We ran r²SCAN+rVV10 on an unsupported 2-cation-layer (111) slab cleaved from ferroelectric o-Hf0.5Zr0.5O2 (Pca21) (polar axis c, Hf and Zr in alternate planes, 1×2 cell, with 1 × (O²⁻ added on the positive face and O²⁻ taken off on the negative face) per 91 Å² cell) (remark: not checked against measurements; it may have no barrier to the lower form; only metastable) and found that its interlayer relaxation between cation layers 1 and 2 relative to the bulk (numbered from the positive polar surface) is 0.3 %.
We ran HSE06 on r²SCAN geometries on an O atom (bonded to 2 In and 1 Ga at 1.84 to 2.04 Å) in amorphous InGaZnO4 quenched at 3 K/ps (defect-free, quenched sample 1) (remark: such values missed their lab check; a learned potential made the glass) and found that its C_Q (e²qQ/h) of ¹⁷O is 5.48 MHz.
We ran HSE06 on r²SCAN geometries on P substituting for C at an extrinsic stacking fault (ESF) on (111) in SiC (F-43m) (charge +1) (remark: not checked against measurements) and found that its dopant segregation energy at the site closest to the fault plane, taken from the side of the polar fault with the lower dopant energy, negative values meaning segregation is favored is 0.084 eV and its dopant segregation energy at the most favorable site near the fault, taken from the side of the polar fault with the lower dopant energy, negative values meaning segregation is favored is 0.038 eV.
When the gas-phase dissociative electron attachment e⁻ + SiCl(OMe)2 → SiCl(OMe) + OCH3⁻ is calculated with CCSD(T)//ωB97X-D3(BJ) (remark: not checked against measurements), the thermochemical threshold at 0 K is 1.34 eV.
When the gas-phase reaction WOCl4(py) → WOCl4 + pyridine (py: pyridine) is calculated with ωB97M(2)//PBE0-D3(BJ) (remark: this method missed its lab check), the bond dissociation enthalpy at 298 K is 107.1 kJ/mol.
We ran harmonic transition-state theory on optB88-vdW//rev-vdW-DF2 on the reaction Rh(acac)(cod)* + O* → Rh(cyclo[CCH2CH2CHCHCH2CH2CH])(acac)* + OH* on Rh(211) (acac: acetylacetonate, cod: 1,5-cyclooctadiene) (remark: the same calculation in rev-vdW-DF2 missed its lab check on barriers) and found that its 200 °C forward rate constant per site at unit coverages, log10(k/s⁻¹) is 2.8, its 300 °C forward rate constant per site at unit coverages, log10(k/s⁻¹) is 4.7, its 400 °C forward rate constant per site at unit coverages, log10(k/s⁻¹) is 6.0 and its log10 of the reverse rate constant in s⁻¹ at 300 °C, per site at unit coverages is -4.9.
When the initial uptake of MoCl5 after the inhibitor benzaldehyde (100 Pa; a full layer wherever it stays) on bare Mo(110) vs. amorphous Si3N4, NH2 and NH densities 4.3 and 4.3 nm⁻² (precursor at 10 Pa) is calculated with transition-state theory on optB88-vdW//r²SCAN+rVV10 (no better than guessing on published processes) (remark: r2SCAN+rVV10 missed its lab check on sticking probabilities; first steps on ideal surfaces, not a film's selectivity; one patch of a glass that a learned potential made; the slab has a lower form; this approach missed its lab check on selectivity; uptake on Mo(110) may be too high; uptake on Si3N4 may be too high), the base-10 logarithm of the uptake rate on Mo(110) relative to Si3N4 at 250 °C is 0.0, the base-10 logarithm of the uptake rate on Mo(110) relative to Si3N4 at 400 °C is 0.0 and the base-10 logarithm of the uptake rate on Mo(110) relative to Si3N4 at 550 °C is 0.4.
We ran HSE06 on r²SCAN geometries on an added Ba atom in a-Al2O3 (charge +2, mean over cells) (remark: not checked against measurements; a learned potential made the glass; a lower path may be missing) and found that its migration energy barrier to a distance of 10 Å, referenced to the lowest site is 5.41 eV.
When the reaction SiHCl(g) → SiHCl* (addition to dangling bonds; the Si atom bridges the two sites) at two neighbouring rebonded atoms at a step's foot (bare Si and bare Si) on clean stepped Si(001)-2×1 with rebonded SB steps (4.73 nm² cell) is calculated with r²SCAN+rVV10 (remark: not checked against measurements; a structure isn't fully relaxed; the steps were kept buckled, though a level form with spins is lower in some methods), the ΔE_rxn from the separated reactants to the product is -3.65 eV.
When ZrO2, tetragonal, S.G. P42/nmc, cation sites 6.25% La and 6.25% Nb (stress-free, one quasi-random Zr28La2Nb2O64 cell) is calculated with r²SCAN+rVV10 (remark: not checked against measurements), the average ion-clamped dielectric constant ε∞ is 5.13.
We ran DD-PBE0 on HSE06 geometries on V_Si in hafnon (HfSiO4) (charge -3, spin 1/2, about Cs symmetry, nucleus: Si with 4 O at 1.62 to 1.63 Å, 3.73 Å from the atom with the most spin) (remark: this charge is never the stable one; the isotropic part lacks core polarization) and found that its Si-29 contact hyperfine constant is -25.8 MHz and its b(²⁹Si) (A∥ = a + 2b) is -2.77 MHz.
When H2O2 on clean Ir(111) (coverage 0.98 per nm², reacted: split into OH2 (on Ir) and O (on Ir), 1 O-O and 1 O-H bonds opened and 1 O-H bond formed) is calculated with vdW-DF2 (remark: the same calculation in r2SCAN+rVV10 missed its lab check; other products may be lower), the reactive adsorption energy from the gas (negative if exothermic) is -3.01 eV.
When the etch step (*O)TiF3 + HF(g) → *OH + TiF4(g) (HF breaking the last Ti-O back bond; once the site has reacted with 2 HF; Ti in place of the reacting Si atom; the site also has a dative bond to *OH) on low-cristobalite SiO2(101) carrying 4.9 single silanol (≡Si–OH) sites per nm² (1.63 nm² cell) is calculated with rev-vdW-DF2//r²SCAN+rVV10 (remark: r2SCAN+rVV10 missed its lab check on barriers; a better way to the gas may need less; a higher saddle may lie on the way), the overall activation energy (maximum energy rise from any state to any later state, desorption included) is 0.89 eV.
When Er-doped m-Hf0.5Zr0.5O2 (P21/c), 18.8 cat% Er, with 4.69% compensating O vacancies (stress-free, one quasi-random Hf13Zr13Er6O61 cell) is calculated with DFT-PBEsol (remark: not checked against measurements), the average ion-clamped dielectric constant ε∞ is 4.88.
When an excess oxygen atom in a-TiN (in one cell, at the most stable site, with nearby atoms Ti 1.91, Ti 1.95, Ti 2.31 Å away) is calculated with DFT (r2SCAN) (remark: a most stable site has a host atom moved to another place, and a lower one may have been missed; a learned potential made the glass), the net Bader charge of the oxygen atom is -1.29 e, the rough estimate of the partial volume of oxygen is 3.5 Å3 and the max. host atom displacement (N moves most) is 2.25 angstrom.
When an N atom (in Cl4H5HfN3Ta; bonded to 2 H and Hf; accepting an H bond from N) of the adsorbed product of the step Hf-N-H* + TaCl5 → Hf-N-TaCl4* + HCl (earlier: HfCl4 binds at N-H and loses Cl as HCl, then NH3 replaces the grafted group's Cl with NH2, releasing HCl (three times)) on (0001)-oriented β-Si3N4 with surface concentrations of 6.0 × 10¹⁴ NH2/cm² and 6.0 × 10¹⁴ NH/cm² (coverage 0.67 per nm²) is calculated with HSE06 ΔSCF on r²SCAN+rVV10 geometries (remark: its lab check passed, but had no case like this; the product may have lower forms), the EB(N 1s) (adsorbate-free surface E_vac = 0, calibrated to one experimental line) is 400.99 eV and the ΔBE(N 1s) vs. the substrate peak is 0.55 eV.
When layered hexagonal AlN (constrained planar) with 8.33% of the cations replaced by B in complete columns along the c axis (stress-free, Al44B4N48 cell) is calculated with r²SCAN+rVV10, the effective coordination number (ECN) of Al is 4.5, the mean Al bond length is 1.929 angstrom, the effective coordination number (ECN) of B is 3.2, the mean B bond length is 1.630 angstrom, the effective coordination number (ECN) of N is 4.1 and the mean N bond length is 1.890 angstrom.
We ran scalar-relativistic r²SCAN on an isolated system of one neutral cobalt atom and one neutral lanthanum atom (lowest electronic state found, spin-unrestricted) and found that its net number of unpaired electrons at 0.3 Å is 0.00, its net number of unpaired electrons at 0.35 Å is 0.00, its net number of unpaired electrons at 0.4 Å is 0.00, its net number of unpaired electrons at 0.45 Å is 4, its net number of unpaired electrons at 0.5 Å is 4 and its net number of unpaired electrons at 0.7 Å is 2.
When the gas-phase reaction Al(iPr-amd)Cl2 → Al(CH3)Cl2 + CH3CH(CH3)NCNCH(CH3)CH3 (iPr-amd: N,N'-diisopropylacetamidinate) is calculated with r²SCAN-D4//PBE0-D3(BJ) (remark: the same calculation in ωB97M-V missed its lab check on main-group barriers; the saddle lies below the separated products; a bond opens before this saddle, over an unknown barrier), the activation enthalpy at 298 K (one step) is 232.0 kJ/mol.
When the gas-phase dissociative electron attachment e⁻ + ZrF4(thf) → ZrF4⁻ + THF (thf: tetrahydrofuran) is calculated with PBE0-D3(BJ)//ωB97X-D3(BJ) (remark: not checked against measurements), the thermochemical threshold at 0 K is 0.36 eV.
We ran DFT (r2SCAN) on V_O–2H complex near the interface of a-Al2O3 on a-InGaZnO4 (1.5 Å into the amorphous InGaZnO4 from interface 1) (remark: one site in one model; a nearby site is lower; a lower state of another sort isn't counted; a lower structure may be missing; the passivant doesn't stay bonded at the defect; includes a wider rearrangement of the stack; not checked against measurements) and found that its energy change on passivation, atoms exchanged with H2 molecules, Fermi level at midgap of amorphous InGaZnO4 (negative if exothermic) is -2.75 eV.
When an O atom (neighbours In at 2.07 Å (which has 5 O), In at 2.12 Å (6 O), In at 2.23 Å (5 O), In at 2.28 Å (5 O); 2.43 Å from the defect) at an O vacancy (charge +2; the missing O was bonded to 3 In; nearest metals In at 2.1 Å, In at 2.4 Å, In at 2.5 Å, Ga at 3.1 Å and Zn at 3.5 Å) in amorphous In-Ga-Zn oxide (In:Ga:Zn = 5:1:3) (1 eV broadening, energy scale calibrated to ZnO's measured peak) is calculated with LAK with a full core hole on r²SCAN geometries (remark: such values missed their lab check; a learned potential made the glass), the oxygen K-edge XAS onset (0.25 Mb cross-section threshold) is 531.42 eV, the absorption-weighted mean photon energy ⟨E⟩ at the O K edge from 528 to 548 eV is 538.72 eV, the E_peak (O K-edge XAS, peak 1 of 4) is 532.6 eV, the photon energy of O K-edge absorption peak 2 of 4 is 537.5 eV, the oxygen K-edge NEXAFS peak position (3rd peak out of 4) is 540.7 eV and the oxygen K-edge absorption peak energy (4th of 4 peaks) is 546.9 eV.
We ran r²SCAN ΔSCF on r²SCAN+rVV10 geometries on a surface Co atom (bonded to H and 9 Co; level with the adsorbate-free surface's top heavy atom; one of 2 alike) beside reacted PH3 (split into PH2 (on Co) and H (on Co)) on uncovered (0001) face of cobalt (coverage 1.19 per nm²) (remark: its lab check passed, but had no case like this; its calibration, in a metal, may not carry over; other products may be lower; about the mean of a spin-split line) and found that its Co 2p3/2 core-level binding energy (CLBE, Fermi-level reference, aligned to one measured peak) is 778.38 eV.
We ran r²SCAN+rVV10 on Cl-substituted GaN(0001) (8.6 OH replaced per nm², top Ga initially 75% OH-capped and 25% H2O-capped) (1.05 nm² cell) (remark: a rebuilt layer, which a real surface needn't reach; the polar slab has an unscreened field; the starting surface has a lower form) and found that its mean Bader charge of added Cl bonded to 1 Ga is -0.59 e and its r(Cl-Ga), average bond length for added Cl atoms bonded to 1 Ga is 2.163 angstrom.